At the HSE06-D3(BJ)//r²SCAN+rVV10 level, the reaction SiCl3* + H* → SiCl2* + HCl(g) (elimination from an adsorbed fragment; the group's Cl leaves with the other site's H, and its Si atom bonds to that site) at two bonded surface atoms (Si-SiCl3 and Si-H) on otherwise hydrogen-terminated Si(110) surface (1.25 nm² surface cell) (remark: its k-points omit Γ, so the gap may be too wide) shows a lowest unoccupied eigenvalue of the final-state slab (E_vac = 0, any gas-phase product removed) of -3.36 eV.